DFT results

According to AM05, Rb3NaF4 in Pm-3m has a G_Hill of 14.78 GPa, a VRH-averaged elastic modulus E of 37.63 GPa, a maximum phonon frequency at Γ (simulation cell) of 198.6 1/cm, a Poisson's ratio (Hill) of 0.273, a vL (polycrystal) of 3.641 km s⁻¹ and a transverse wave speed cT in a polycrystalline solid of 2.036 km s⁻¹.
At the revPBE level, Li3InCo2O6 in C2/m shows a G_Hill of 56.71 GPa, a VRH-averaged elastic modulus E of 145.5 GPa, a maximum phonon frequency at Γ (simulation cell) of 539.6 1/cm, a Poisson's ratio (Hill) of 0.283, a vL (polycrystal) of 6.107 km s⁻¹ and a transverse wave speed cT in a polycrystalline solid of 3.359 km s⁻¹.
According to MACE-MPA-0+D3(BJ) (machine-learned potential), In3GaTeSe3 in P3m1 has a G_Hill of 13.47 GPa, a VRH-averaged elastic modulus E of 34.82 GPa, an elastic stiffness c11 of 59.70 GPa, an elastic stiffness c12 of 22.11 GPa, an elastic stiffness c13 of 11.97 GPa and an elastic stiffness c33 of 44.83 GPa.
According to PET-OMAD-S (machine-learned potential), In4SbP3 in P-43m has a G_Hill of 27.67 GPa, a VRH-averaged elastic modulus E of 71.39 GPa, a maximum phonon frequency at Γ (simulation cell) of 296.8 1/cm, an excess enthalpy over a mechanical mixture of F-43m InP and F-43m InSb of 36.98 meV/atom, a Poisson's ratio (Hill) of 0.290 and an estimated Vickers hardness (empirical correlation) of 4.178 GPa.
According to MACE-MPA-0 (machine-learned potential), AlScO3 in C2/m has a G_Hill of 80.97 GPa, a VRH-averaged elastic modulus E of 207.9 GPa and a maximum phonon frequency at Γ (simulation cell) of 742.2 1/cm. Experiment gives AlScO3 (perovskite, Pnma) a shear modulus of 140 GPa (isotropic aggregate value).
According to EAM (force field), face-centered cubic platinum has a G_Hill of 42.99 GPa, a VRH-averaged elastic modulus E of 121.6 GPa, an elastic stiffness c11 of 264.8 GPa, an elastic stiffness c12 of 222.6 GPa, an elastic stiffness c44 of 68.95 GPa and a Poisson's ratio (Hill) of 0.414. When Pt (Fm-3m) is measured, the shear modulus is 60.9 GPa (annealed), the Young's modulus is 171 GPa (face-centered cubic), the C11 is 346.7 GPa (cubic, single crystal), the C12 is 251 GPa (fcc), the C44 is 76.5 GPa (single crystal, 300 K) and the Poisson's ratio is 0.38 (fcc, commercial purity).
According to PET-OMAD-S (machine-learned potential), HfZrN2 in P4/mmm has a G_Hill of 145.6 GPa, a VRH-averaged elastic modulus E of 366.9 GPa, an elastic stiffness c11 of 437.1 GPa, an elastic stiffness c12 of 224.8 GPa, an elastic stiffness c13 of 101.7 GPa and an elastic stiffness c33 of 564.8 GPa.
At the rSCAN level, α-germanium shows a G_Hill of 54.85 GPa, a VRH-averaged elastic modulus E of 131.5 GPa, an elastic stiffness c11 of 127.3 GPa, an elastic stiffness c12 of 45.47 GPa, an elastic stiffness c44 of 66.75 GPa and a Poisson's ratio (Hill) of 0.199. Experimentally, it has a shear modulus of 54.6 GPa, a Young's modulus of 128 GPa, a C11 of 129.2 GPa (diamond, single crystal), a C12 of 47.9 GPa (single crystal, 293 K, ultrasonic), a C44 of 67 GPa (single crystal, 293 K, ultrasonic) and a Poisson's ratio of 0.28.
According to DFT-PBEsol, Mg2PCl in P-6m2 has a G_Hill of 18.52 GPa, a VRH-averaged elastic modulus E of 49.50 GPa, an elastic stiffness c11 of 63.93 GPa, an elastic stiffness c12 of 48.89 GPa and an elastic stiffness c13 of 25.46 GPa.
At the PET-MAD-S 1.6 (machine-learned potential) level, Al8P4SbAs3 in R3m shows a G_Hill of 40.52 GPa, a VRH-averaged elastic modulus E of 101.7 GPa, an elastic stiffness c11 of 130.5 GPa, an elastic stiffness c12 of 41.88 GPa, an elastic stiffness c13 of 34.01 GPa and an elastic stiffness c33 of 141.1 GPa.
According to MACE-MPA-0+D3(BJ) (machine-learned potential), Sc4InGaAl2O12 in R3 has a G_Hill of 89.00 GPa, a VRH-averaged elastic modulus E of 229.4 GPa, an elastic stiffness c11 of 335.7 GPa, an elastic stiffness c12 of 154.8 GPa, an elastic stiffness c13 of 107.2 GPa and an elastic stiffness c33 of 250.1 GPa.
According to rigid-ion Morse (force field), MgZnGe2O6 in Cm has a G_Hill of 55.56 GPa, a VRH-averaged elastic modulus E of 146.4 GPa, a maximum phonon frequency at Γ (simulation cell) of 925.0 1/cm, a Poisson's ratio (Hill) of 0.318, a vL (polycrystal) of 6.409 km s⁻¹ and a transverse wave speed cT in a polycrystalline solid of 3.313 km s⁻¹.
According to PET-OMat-S (machine-learned potential), Ga4SbAs3 in P-43m has a G_Hill of 35.13 GPa, a VRH-averaged elastic modulus E of 86.65 GPa, an elastic stiffness c11 of 87.32 GPa, an elastic stiffness c12 of 37.55 GPa, an elastic stiffness c44 of 44.27 GPa and a Poisson's ratio (Hill) of 0.233.
According to PET-OMAD-S (machine-learned potential), In4GaSb4P in Imm2 has a G_Hill of 19.77 GPa, a VRH-averaged elastic modulus E of 51.72 GPa, a maximum phonon frequency at Γ (simulation cell) of 291.4 1/cm and an excess enthalpy over a mechanical mixture of Imm2 In4GaP5 and Imm2 In4GaSb5 of 32.98 meV/atom.
According to DFT-PBEsol, SnSiO4 in Pc has a G_Hill of 14.00 GPa, a VRH-averaged elastic modulus E of 31.08 GPa, a Poisson's ratio (Hill) of 0.110, a vL (polycrystal) of 3.077 km s⁻¹ and a transverse wave speed cT in a polycrystalline solid of 2.037 km s⁻¹.
At the MACE-MPA-0 (machine-learned potential) level, CrCS in Pmn21 (remark: doubtful: it relaxed to a cell whose proportions differ from the given one's by over 8%) shows a G_Hill of 31.99 GPa, a VRH-averaged elastic modulus E of 83.27 GPa, a Poisson's ratio (Hill) of 0.301, a vL (polycrystal) of 5.048 km s⁻¹, a transverse wave speed cT in a polycrystalline solid of 2.692 km s⁻¹ and a Debye temperature from elastic constants of 390.6 K.